Calculated properties

OH-terminated amorphous HfO2 (6.7 OH nm⁻²), reaction [C4H4N]* + HfCl4 → Cl* + [C4H4N]HfCl3 at a full inhibitor layer of pyrrole (bound by pyrrole + OH* → C4H4N* + H2O; 3.3 per nm²), less one molecule per cell,, 1.19 nm² cell, gas at 10 Pa by transition-state theory on HSE06-D3(BJ)//r2SCAN+rVV10 (remark: not checked against measurements; from a constrained structure, not a true saddle; in the adsorbed product the ligand only bridges to the surface; one patch of a glass that a learned potential made; the products lie above the transition state; with estimated vibrations) → log kb (base 10, backward reaction, s⁻¹) at 250 °C 11.4
bare TiN(100), reaction [C2H5O]* + Hf(NMe2)4 → NMe2* + [C2H5O]Hf(NMe2)3 (Hf(NMe2)4 = tetrakis(dimethylamido)hafnium) at a full inhibitor layer of ethanol (bound by EtOH → C2H5O* + ½ H2; 6.7 per nm²), less one molecule per cell,, 1.78 nm² cell, gas at 10 Pa by transition-state theory on r2SCAN+rVV10 (remark: not checked against measurements; other bonds change too; with estimated vibrations) → log kb (base 10, backward reaction, s⁻¹) at 250 °C -5.0
hydroxylated monoclinic ZrO2(-111) facet bearing 4.5 bridging OH groups per square nanometer, reaction O-H* + Hf(NMe2)4 → O-Hf(NMe2)3* + HNMe2 (Hf(NMe2)4 = tetrakis(dimethylamido)hafnium) at a full inhibitor layer of aniline (bound by aniline + OH* → C6H6N* + H2O; 2.3 per nm²), less one molecule per cell,, 1.33 nm² cell, gas at 10 Pa by transition-state theory on ωB97M-V//r2SCAN+rVV10 (remark: not checked against measurements; other bonds change too; with estimated vibrations) → log kb (base 10, backward reaction, s⁻¹) at 250 °C 12.6, log10 of the reactive sticking coefficient at 250 °C 0.0
OH-terminated amorphous SiO2 (4.1 OH nm⁻²), reaction [C4H9O3P]H* + HfCl4 → [C4H9O3P]HfCl3* + HCl at a full inhibitor layer of butylphosphonic acid (bound by BuPO3H2 + OH* → PC4H10O3* + H2O; 3.4 per nm²), 1.45 nm² cell, gas at 10 Pa by transition-state theory on rev-vdW-DF2//r2SCAN+rVV10 (remark: not checked against measurements; a chelated product may be lower; an unconfirmed saddle; one patch of a glass that a learned potential made; the slab has a lower form; with estimated vibrations) → log kb (base 10, backward reaction, s⁻¹) at 250 °C 12.0